First-principles data

With LDA, we obtain for a neutral Mg vacancy defect ($\mathrm{Vac_{Mg}}$) in AgPdPtMg (Pmmm, no. 47) (vs. pure elements, 32 atoms/cell) (remark: doubtful: it includes the strain energy of another functional's geometry) a defect formation energy of 4.00 eV.

With BEEF-vdW, we obtain for the (110) face of Zn$_{4}$PtY$_{5}$ (P4/mmm, no. 123) (10.0 Å thick) a density of states within about 0.2 eV of the Fermi level of 0.971 states/eV per atom.